DFT results

| crystal | symmetry | functional | worst-axis resistivity scaling figure of merit ρ0 × λ [×10⁻¹⁶ Ω m²] |
|---|---|---|---|
| LaYAu | P4/nmm | DFT (r2SCAN) | 18.3 |